DFT results

PET-OMAD-S+D3(BJ) (machine-learned potential) predicts that CS2 in P42/mnm (at 0.5 GPa) has a shear modulus (Hill average) of 4.14 GPa, a Young's modulus (Hill average) of 10.92 GPa, an elastic constant C11 of 11.49 GPa, an elastic constant C12 of 8.01 GPa, an elastic constant C13 of 9.10 GPa and an elastic constant C33 of 18.98 GPa.
PBEsol gives Li3VTe4 in P-43m (remark: without LO-TO splitting) a top optical phonon of 380 cm-1.
PBEsol predicts that WFeIr6 in P4/mmm, No. 123 has a volume of 13.9 Å³/atom.
LAK predicts that LaIrAs in I4_1md, No. 109 (-1.5% axial strain in the [100] direction) (remark: doubtful: the average over energy may be far from the value at the Fermi level itself, and can even change the other way) has a density of states within about 0.2 eV of the Fermi level of 0.508 states/eV per atom.